formula & functional & nearest-neighbor Si-Si distance [angstrom] \\
\hline
asymmetric Σ3 (441)/(225) [1$\bar{1}$0] tilt boundary in diamond-cubic silicon & r²SCAN & 2.31 \\